{"compound": "HfMg5", "space_group": "Cmmm, No. 65", "method": "vdW-DF3-opt2", "cell volume per atom [Å³/atom]": 21.8}
{"compound": "CaSc2SnO6", "space_group": "R3, No. 146", "method": "r²SCAN", "ΔE_f [eV/atom]": -3.13}
{"compound": "SrCuSi", "space_group": "I41md", "method": "MS0", "DOS near E_F (about ±0.2 eV) [states/eV per atom]": 0.472}
{"compound": "MnNi5", "space_group": "Cmmm, No. 65", "system": "+2.25% shear strain between [100] and [010]", "method": "HISS", "DOS near E_F (about ±0.2 eV) [states/eV per atom]": 0.249, "spin polarization near E_F [%]": -9.36, "maximum site-projected spin moment [μ_B]": 4.309}
{"compound": "Zr3MoRu2", "space_group": "P4/mmm", "method": "PBEsol", "ΔE_f [eV/atom]": -0.41}
{"compound": "BeMg3SeTe2S", "space_group": "Cm", "method": "r²SCAN", "remark": "doubtful: the cell and its end members may not have kept one structure", "excess enthalpy over a mechanical mixture of Cm BeMg3SeTe3 and Cm BeMg3SeS3 [meV atom⁻¹]": 89.57}
{"compound": "CaAgSbO4", "space_group": "I-4", "method": "AM05", "directionally averaged hole effective mass (harmonic mean) [m₀]": 5.688}
{"compound": "ScRh2Pt", "space_group": "P4/mmm", "method": "HSE06", "Debye temperature from elastic constants [K]": 408.3}
{"compound": "Cs3RbTlBr5", "space_group": "P1, No. 1", "method": "r²SCAN", "bulk modulus [GPa]": 13}
{"compound": "MgCd2HgTe4", "space_group": "Pm, No. 6", "method": "HSE06", "remark": "without LO-TO splitting", "top zone-centre optical mode [cm-1]": 248}
{"compound": "antifluorite Li2O", "system": "-3% biaxial strain in the (110) plane", "method": "PBEsol", "computed minimum direct band gap [eV]": 5.612}
{"compound": "CaHN", "space_group": "I4mm", "method": "r²SCAN", "cell parameter a [angstrom]": 3.522, "c lattice constant [angstrom]": 5.658, "ρ [g/cc]": 2.607, "mean nearest-neighbour distance [angstrom]": 1.451, "average distance between Ca and its 10 nearest neighbours [angstrom]": 2.498}
{"compound": "K2CdFCl3", "space_group": "Immm", "method": "PBEsol", "ε_∞ (isotropic average)": 2.738, "isotropically averaged refractive index n(λ → ∞)": 1.655}
{"compound": "BeHgZn2Te4", "space_group": "P-4m2, No. 115", "method": "r²SCAN", "computed band gap [eV]": 1.29}
{"compound": "W2CuAl", "space_group": "Pmmm", "method": "HSE12", "DOS near E_F (about ±0.2 eV) [states/eV per atom]": 0.362}
{"compound": "Cu3Au-type NbIr3", "system": "+3% uniaxial strain along [110]", "method": "PBEsol", "computed band gap [eV]": 0.00}